First-principles data

We ran RPBE//rev-vdW-DF2 on the dissociation of Ru(acac)3* into Ru(acac)2* and acac* on Ru(101̄5) with 5.9 preadsorbed O atoms per nm² (1.69 nm² cell, acac: acetylacetonate) (remark: the layer rearranges into a higher form than its reference, and a lower one may exist; the search may have missed a lower arrangement of the layer) and found that its transition-state energy relative to the gas-phase reactant is 2.06 eV. We ran RPBE//rev-vdW-DF2 on the reaction MoCp(CO)2(NO)* → MoCp(CO)(NO)* + CO* on Mo(110) precovered with 4.6 NH per nm² (surface cell area 1.75 nm²) and found that its transition-state energy relative to the gas-phase reactant is -2.13 eV and its ETS(covered) − ETS(clean), both relative to the gas phase is 0.79 eV. We ran optB88-vdW//rev-vdW-DF2 on the elementary step SiHCl₃(ads) → SiCl₃(ads) + H(ads) on CO-precovered (5.7 nm⁻²) δ-Ni₂Si(100) with Ni termination, indexed in the b < a < c setting (surface cell area 1.05 nm²) (remark: the same calculation in rev-vdW-DF2 missed its lab check on clean surfaces' barriers; the layer rearranges into a higher form than its reference, and a lower one may exist) and found that its transition-state energy relative to the gas-phase reactant is -0.54 eV and its ETS(covered) − ETS(clean), both relative to the gas phase is 0.94 eV. When surface AlH(CH₃)₂ splitting into AlH(CH₃) and CH₃, all adsorbed, on Al/Rh-terminated RhAl(110) precovered with 11.9 F per nm² (surface cell area 1.01 nm²) is calculated with rev-vdW-DF2 (remark: this method missed its lab check on clean surfaces' barriers; the layer has a lower arrangement that the search missed; the surface itself rearranges; may include a further rebuilding of the surface), the transition-state energy relative to the gas-phase reactant is -2.88 eV. When the reaction SiH3N(CH3)2* → N(CH3)2* + SiH3* on Si-terminated C54-TiSi2(111) precovered with 10.3 Cl per nm² (1.36 nm² cell) is calculated with rev-vdW-DF2 (remark: this method missed its lab check on clean surfaces' barriers; the layer has a lower arrangement that the search missed; the barrier may be too high, as the path starts above the reactants' lowest state; the surface itself rearranges; counts from the reactant's rearranged layer; the top may be too high, as its layer is in a higher form than the reactant's; may include a further rebuilding of the surface; DFT didn't follow the whole path), the transition-state energy relative to the gas-phase reactant is 2.21 eV. When the reaction AlH3(N(CH3)3)* → AlH3* + N(CH3)3* on Ir(111) precovered with 1.9 hfac per nm² (1.61 nm² cell, hfac: hexafluoroacetylacetonate) is calculated with r²SCAN+rVV10//rev-vdW-DF2 (remark: the same calculation in rev-vdW-DF2 missed its lab check on clean surfaces' barriers; the barrier may be too high, as the path starts above the reactants' lowest state; only an estimate, as no saddle converged; further bonds break past the saddle), the transition-state energy relative to the gas-phase reactant is -3.20 eV. We ran RPBE//rev-vdW-DF2 on SiCl₂(ads) → SiCl(ads) + Cl(ads) on Mo₃Si(110) (Si termination, O precoverage 11.8 nm⁻²) (surface cell area 1.35 nm²) (remark: the layer has a lower arrangement that the search missed; the saddle has no imaginary mode on a rigid slab; the surface itself rearranges; the layer rearranges into a higher form than its reference, and a lower one may exist; any barrier to entering the layer is left out) and found that its transition-state energy relative to the gas-phase reactant is -0.41 eV. We ran optB88-vdW//rev-vdW-DF2 on the reaction Cu(hfac)(cod)* → Cu(cyclo[CH2CH2CHCHCH2CHCHCH])(hfac)* + H* on Al-terminated θ-CuAl2(001) precovered with 1.6 hfac per nm² (1.83 nm² cell, cod: 1,5-cyclooctadiene, hfac: hexafluoroacetylacetonate) (remark: the same calculation in rev-vdW-DF2 missed its lab check on clean surfaces' barriers; the barrier may be far too high, as the path may not begin at the reactant's lowest pose; the surface itself rearranges; the layer rearranges into a higher form than its reference, and a lower one may exist; the barrier may be too low, as DFT didn't follow the whole path) and found that its transition-state energy relative to the gas-phase reactant is -1.18 eV. We ran optB88-vdW//rev-vdW-DF2 on the reaction Rh(acac)(cod)* → Rh(cyclo[CH2CH2CHCHCH2CHCHCH])(acac)* + H* on Rh(211) precovered with 7.3 CO per nm² (1.78 nm² cell, acac: acetylacetonate, cod: 1,5-cyclooctadiene) (remark: the same calculation in rev-vdW-DF2 missed its lab check on clean surfaces' barriers; any barrier to entering the layer is left out) and found that its transition-state energy relative to the gas-phase reactant is -0.53 eV. We ran rev-vdW-DF2 on the Al(acac)(CH₃)₂* → Al(acac)(CH₃)* + CH₃* step on nickel (111) (acac: acetylacetonate) (remark: this method missed its lab check; DFT didn't follow the whole path) and found that its transition-state energy relative to the gas-phase reactant is -1.18 eV. When the reaction SiH2I2* → SiH2I* + I* on Ni/Si-terminated NiSi(111) precovered with 2.6 PF3 per nm² (1.16 nm² cell) is calculated with RPBE//rev-vdW-DF2 (remark: the layer rearranges into a higher form than its reference, and a lower one may exist; any barrier to entering the layer is left out), the transition-state energy relative to the gas-phase reactant is 1.31 eV. When the reaction Ti(N(CH3)2)2Cl2* → Ti(N(CH3)2)Cl2* + N(CH3)2* on Al-terminated Al3Ti(110) precovered with 7.1 CH3 per nm² (surface cell area 1.4 nm²) is calculated with rev-vdW-DF2 (remark: this method missed its lab check on clean surfaces' barriers; the layer has a lower arrangement that the search missed; the layer rearranges into a higher form than its reference, and a lower one may exist; the search may have missed a lower arrangement of the layer; the layer is metastable; only an estimate, as no saddle converged), the transition-state energy relative to the gas-phase reactant is 2.58 eV. We ran rev-vdW-DF2 on the reaction Al(CH3CH(CH2)CH3)3* → Al(CH3CH(CH2)CH3)2* + CH3CH(CH2)CH3* on Al/Ni-terminated NiAl(110) precovered with 2.4 Me-amd per nm² (1.64 nm² cell, Me-amd: N,N'-dimethylacetamidinate) (remark: this method missed its lab check on clean surfaces' barriers; the layer rearranges into a higher form than its reference, and a lower one may exist; any barrier to entering the layer is left out) and found that its transition-state energy relative to the gas-phase reactant is 0.00 eV. When surface Al(C₂H₅)₃ splitting into Al(C₂H₅)₂ and C₂H₅, all adsorbed, on Al/Co-terminated CoAl(110) precovered with 4.4 Cl per nm² (surface cell area 0.91 nm²) is calculated with r²SCAN+rVV10//rev-vdW-DF2 (remark: the same calculation in rev-vdW-DF2 missed its lab check on clean surfaces' barriers; the saddle has no imaginary mode on a rigid slab; the layer rearranges into a higher form than its reference, and a lower one may exist; the slab's lower magnetic state isn't used), the transition-state energy relative to the gas-phase reactant is -0.76 eV. We ran rev-vdW-DF2 on the reaction WO2Cl2* → WO2Cl* + Cl* on Si-terminated tetragonal WSi2(112) precovered with 14.5 Si per nm² (1.24 nm² cell) (remark: this method missed its lab check on clean surfaces' barriers; the search may have missed a lower arrangement of the layer) and found that its transition-state energy relative to the gas-phase reactant is -1.89 eV and its ETS(covered) − ETS(clean), both relative to the gas phase is 0.30 eV. We ran RPBE//rev-vdW-DF2 on the reaction CoH(PF3)4* → Co(PF3)4* + H* on Co/Si-terminated CoSi2(110) and found that its transition-state energy relative to the gas-phase reactant is 1.28 eV. We ran RPBE//rev-vdW-DF2 on SiH₃N(CH₃)₂* dissociation to N(CH₃)₂* and SiH₃* on the Si-terminated NiSi₂(111) surface at a precoverage of 8.7 Cl nm⁻² (surface cell area 1.15 nm²) (remark: the surface itself rearranges) and found that its transition-state energy relative to the gas-phase reactant is 4.77 eV. We ran optB88-vdW//rev-vdW-DF2 on the SiHCl₃* → SiHCl₂* + Cl* elementary reaction on Si-terminated IrSi ((011) facet, axes b < a < c) with an Ir precoverage of 19.1 per nm² (surface cell area 1.57 nm²) (remark: the same calculation in rev-vdW-DF2 missed its lab check on clean surfaces' barriers; the surface itself rearranges; the saddle is mainly another motion than the bond's breaking) and found that its transition-state energy relative to the gas-phase reactant is -0.46 eV. When the reaction CoCp(CO)2* → Co(CO)2* + (Cp)* on Co/Si-terminated CoSi(100) precovered with 6.4 Cl per nm² (1.56 nm² cell) is calculated with RPBE//rev-vdW-DF2 (remark: the surface itself rearranges; the layer rearranges into a higher form than its reference, and a lower one may exist; any barrier to entering the layer is left out; DFT didn't follow the whole path), the transition-state energy relative to the gas-phase reactant is 2.66 eV. We ran r²SCAN+rVV10//rev-vdW-DF2 on MoO₂Cl₂* → MoOCl₂* + O* over Si-terminated tetragonal MoSi₂(112) in the presence of 4.0 N(CH₃)₂ per nm² (surface cell area 1.24 nm²) (remark: the same calculation in rev-vdW-DF2 missed its lab check on clean surfaces' barriers; the surface itself rearranges; any barrier to entering the layer is left out) and found that its transition-state energy relative to the gas-phase reactant is -3.01 eV. When the reaction Ru(C6H6)(chd)* → Ru(cyclo[CCHCHCHCHCH])(chd)* + H* on Al-terminated RuAl(100) precovered with 22.3 Ru per nm² (1.61 nm² cell, chd: 1,3-cyclohexadiene) is calculated with RPBE//rev-vdW-DF2 (remark: the barrier may be far too high, as the path may not begin at the reactant's lowest pose; the program warned about an electronic state; the search may have missed a lower arrangement of the layer; a lower path, on which other bonds change too, may exist; the barrier may be too low, as DFT didn't follow the whole path), the transition-state energy relative to the gas-phase reactant is -2.51 eV.